First-principles data

Q: What does AFQMC on cohesion (against r2SCAN) give for hexagonal Li2O2 (P63/mmc)?
A: The correction by AFQMC to the cohesive energy is 0.01 eV per atom.